DFT results

DFT-PBEsol run on ordered Ba2NCl0.5I0.5 (R-3m) (remark: without LO-TO splitting) finished: top zone-centre optical mode = 397 cm^-1
DFT-PBEsol run on B5N2P2As (Imm2) (remark: without LO-TO splitting) finished: top zone-centre optical mode = 920 cm^-1
DFT (r2SCAN) run on Zr2N2Se (P6_3/mmc), -1% biaxial strain in the (0001) plane (remark: without LO-TO splitting) finished: top zone-centre optical mode = 638 cm^-1
MACE-MPA-0 (machine-learned potential) run on TiPd2 (I4/mmm) (remark: without LO-TO splitting) finished: top zone-centre optical mode = 201 cm^-1
hybrid DFT (HSE06) run on ordered ZnSe0.125Te0.875 (P3m1), -3% biaxial strain in the (10-10) plane (remark: without LO-TO splitting) finished: top zone-centre optical mode = 236 cm^-1
DFT-PBEsol run on CsNaAuBi (Ama2) (remark: without LO-TO splitting) finished: top zone-centre optical mode = 154 cm^-1
rVV10 run on Ta2MoIr (Fm-3m), on the lattice of Ta2NbIr (remark: without LO-TO splitting) finished: top zone-centre optical mode = 215 cm^-1
DFT-PBEsol run on LaPbO2Br (I4mm), -1% biaxial strain in the (001) plane (remark: without LO-TO splitting) finished: top zone-centre optical mode = 430 cm^-1
r2SCAN+D3(BJ) run on ordered TlOCl0.5I0.5 (Pmm2), +2.4% biaxial strain in the (001) plane (remark: without LO-TO splitting) finished: top zone-centre optical mode = 505 cm^-1
hybrid DFT (HSE06) run on BaCdO2 (P3_121) (remark: without LO-TO splitting) finished: top zone-centre optical mode = 550 cm^-1
EAM (force field) run on Zr4AgCu (I422) (remark: without LO-TO splitting) finished: top zone-centre optical mode = 254 cm^-1
r2SCAN+D4 run on Cs2SeI4 (I4/mmm), -1.5% biaxial strain in the (001) plane (remark: without LO-TO splitting) finished: top zone-centre optical mode = 140 cm^-1
DFT-PBEsol run on NaI2 (C2/m) (remark: without LO-TO splitting) finished: top zone-centre optical mode = 173 cm^-1
DFT-PBEsol run on ordered Hf0.5Zr0.5TaGe (I4mm), -0.5% uniaxial strain along [110] (remark: without LO-TO splitting) finished: top zone-centre optical mode = 246 cm^-1
SevenNet-0 (machine-learned potential) run on Ca2Zn3La (P4/mmm) (remark: without LO-TO splitting) finished: top zone-centre optical mode = 153 cm^-1
DFT-PBEsol run on Hf2N2Se (P6_3/mmc) (remark: without LO-TO splitting) finished: top zone-centre optical mode = 633 cm^-1
r2SCAN+D3(BJ) run on YGa3N4 (Pmm2) (remark: without LO-TO splitting) finished: top zone-centre optical mode = 704 cm^-1
DFT-PBEsol run on MgSn5 (P-62m), +2.25% uniaxial strain along [0001] (remark: without LO-TO splitting) finished: top zone-centre optical mode = 149 cm^-1
SG4 run on wurtzite beryllium oxide, +2% uniaxial strain along [1-100], other dimensions held (remark: without LO-TO splitting) finished: top zone-centre optical mode = 855 cm^-1; vs experiment: unstrained BeO (bromellite, P63mc): highest zone-centre phonon = 1097 cm⁻¹ (Raman)
PET-OMat-S (machine-learned potential) run on LuSH (P6_3/mmc) (remark: without LO-TO splitting) finished: top zone-centre optical mode = 1240 cm^-1
DFT-PBEsol run on ordered Cd0.5Hg0.5Se0.5Te0.5 (R3m), +3% biaxial strain in the (0001) plane, other dimensions held (remark: without LO-TO splitting) finished: top zone-centre optical mode = 158 cm^-1
MACE-MPA-0 (machine-learned potential) run on D03 triiron silicide (remark: without LO-TO splitting) finished: top zone-centre optical mode = 293 cm^-1
DFT (r2SCAN) run on Y3Sc2InN6 (P3m1) (remark: without LO-TO splitting) finished: top zone-centre optical mode = 609 cm^-1
DFT-PBEsol run on CaInAlGe2 (P3m1), on the lattice of SrInAlGe2 (remark: without LO-TO splitting) finished: top zone-centre optical mode = 254 cm^-1